Simulation summary

According to PBE, a sheet of W2MoS6 has an electron affinity (EA) of 3.88 eV.
According to PBEsol, ordered Rb0.5K0.5AsF6 (#2) ((001) biaxial strain, ε = -1.6%) has a total energy per atom referenced to zero strain of 0.624 meV atom⁻¹ and an average in-plane stress (tensile positive) of -0.425 GPa.